Computed values

| compound | space group | system | functional | conduction band minimum below the vacuum level [eV] |
|---|---|---|---|---|
| (11-20) Al2InSb3 surface | #156 | 8.9 Å film | PBEsol | 4.10 |
| (11-20) AlGaNP surface | #160 | 3.5 Å film | LDA | 3.49 |